When Fe₃Si₂O₈ in P2₁/c is calculated with HSE06, the theoretical lowest direct bandgap is 1.94 eV, the D_calc is 4.09 g/cm³ and the ΔE vs. competing phases is 62 meV atom⁻¹. Measurements on Fe3Si2O8 (P21/c) find a density of 3.967 g/cm³ (laihunite, directly measured, natural mineral). We ran r²SCAN on the (111) surface plane of Zr₆ON₂ in Pnnm and found that its surface energy is 2.01 J m⁻². When the (110) surface plane of L21 Fe₂NbGa is calculated with r²SCAN, the ΔE_ads of undissociated CH₄ at the r²SCAN level is -0.12 eV. When DyCoSi₂ in Cmcm is calculated with r²SCAN, the D_calc is 7.21 g/cm³, the ΔE vs. competing phases is -5 meV atom⁻¹ and the DOS(E_F) is 0.44 per eV per atom. When LiCa3Sn3 in C2/m is calculated with r2SCAN+rVV10, the E_form is -0.72 eV atom⁻¹. When a neutral missing Pd atom in Ti₃Pd in Pm3̄n (palladium chemical potential at its upper limit) is calculated with r²SCAN, the defect formation energy is 4.16 eV. We ran the study of a defect (r2SCAN, along one configuration coordinate) on a Ni-for-Si substitution in MgCdSi₂As₄ in I4̄ and found that its defect emission linewidth (FWHM) at T = 300 K is 0.22 eV and its total Huang-Rhys (HR) factor of the defect centre is 7.6. We ran r²SCAN on ZnGa2SnP4 in I-42m and found that its volume per atom is 21.4 Å³ per atom.